Computed values

tetragonal TlICl (P4/nmm) was studied in r2SCAN+rVV10, where its crystallographic density D_x equals 5.89 g/cm^3 and its E_coh equals 2.46 eV per atom.
Within r2SCAN+rVV10, monoclinic TiO(SeO4) (P2_1/c) is found to have a crystallographic density D_x of 3.87 g/cm^3, a decomposition energy (negative if stable) of 41 meV per atom and an E_coh of 4.89 eV per atom.
Within r2SCAN+rVV10, cubic perovskite CsCaBr3 is found to have a crystallographic density D_x of 3.79 g/cm^3, a decomposition energy (negative if stable) of -14 meV per atom and an E_coh of 3.74 eV per atom. Experiment gives CsCaBr3 (Pm-3m) a density of 3.72 g/cm³ (Eu2+-doped).
Within r2SCAN, Sr2(BH4)I3 (P3m1) is found to have a crystallographic density D_x of 3.64 g/cm^3, a decomposition energy (negative if stable) of 30 meV per atom and an E_coh of 3.37 eV per atom.
Within r2SCAN, hexagonal LaC6 (P6_3/mmc) is found to have a crystallographic density D_x of 4.50 g/cm^3, a decomposition energy (negative if stable) of 13 meV per atom, an E_coh of 7.23 eV per atom and a total density of states (TDOS) at E_F of 0.21 per eV per atom.
Within r2SCAN+rVV10, monoclinic KNaNiP (P2_1/m) is found to have a crystallographic density D_x of 2.30 g/cm^3, an E_coh of 3.00 eV per atom and a total density of states (TDOS) at E_F of 0.157 per eV per atom.
B3 BeTe was studied in r2SCAN+rVV10, where its crystallographic density D_x equals 5.03 g/cm^3, its decomposition energy (negative if stable) equals -460 meV per atom and its E_coh equals 3.64 eV per atom. When BeTe (F-43m) is measured, the density is 5.09 g/cm³ (zincblende, calculated (X-ray) density) and the cohesive energy is 661 kJ/mol, or 3.43 eV per atom (heats of formation).
Within r2SCAN+rVV10, cubic K2NaCoF6 (Fm-3m) is found to have a crystallographic density D_x of 3.49 g/cm^3 and an E_coh of 4.16 eV per atom.
Within r2SCAN, cubic La2C3 (I-43d) is found to have a crystallographic density D_x of 6.04 g/cm^3, a decomposition energy (negative if stable) of 14 meV per atom, an E_coh of 6.44 eV per atom and a total density of states (TDOS) at E_F of 0.46 per eV per atom. Measurements on it find a density of 6.079 g/cm³ (X-ray density).
Within r2SCAN+D4, trigonal LiP (P3_221) is found to have a crystallographic density D_x of 1.97 g/cm^3 and a decomposition energy (negative if stable) of 142 meV per atom. When LiP (LiAs type, P21/c) is measured, the density is 2.022 g/cm³ (single crystal, X-ray density, X-ray diffraction).
Within r2SCAN, monoclinic BaAsS3 (P2_1/c) is found to have a crystallographic density D_x of 3.65 g/cm^3, a decomposition energy (negative if stable) of -1 meV per atom and an E_coh of 3.92 eV per atom.
Within r2SCAN, orthorhombic SnCN2 (Pna2_1) is found to have a crystallographic density D_x of 3.84 g/cm^3 and an E_coh of 4.99 eV per atom.